First-principles data

Crystal, Space group, Case, Method, Remark, Surface energy per unit area [J m-2]
monoclinic copper germanium sulphide(001) surface, -, -, r2SCAN+rVV10, may be polar, 0.56
CaMoO₃(210) surface, Pnma, -, r2SCAN+U+rVV10, -, 1.66
MgCoOS, P63mc, (10-10) surface, r2SCAN+rVV10, -, 0.80
Cu15Hg8ReSi8Te24S8, P1, (100) surface, r2SCAN+rVV10, -, 0.44
Ca₄(CN₂)N₂(001) surface, Pnma, -, DFT-r2SCAN, -, 0.78
Sc₂Ti₂O₇(331) surface, Fd-3m, -, DFT-r2SCAN, -, 0.97
Pd6P, P21/c, (012) surface, DFT-r2SCAN, -, 1.47
YNi4Si, Cmmm, "(221) surface, no spin", DFT-r2SCAN, -, 2.05
NbZn₂Al(001) surface, P4/mmm, -, DFT-r2SCAN, -, 2.03
ErCu₃Se₃(11-21) surface, P-31m, -, DFT-r2SCAN, -, 0.35
SnGe3, P-4m2, (210) surface, r2SCAN+rVV10, -, 1.09
MgHf₅N₅(20-1) surface, C2/m, -, DFT-r2SCAN, -, 1.63
ZrSnO3, I4/m, (310) surface, DFT-r2SCAN, perhaps lowered by a distortion, 0.26
CdBeGe₂N₄(102) surface, I-4, -, DFT-r2SCAN, -, 1.72
Fe₆Al₂B(11-21) surface, P-62m, -, DFT-r2SCAN, -, 2.28
YPd₂Ga(201) surface, Pnma, -, DFT-r2SCAN, -, 1.37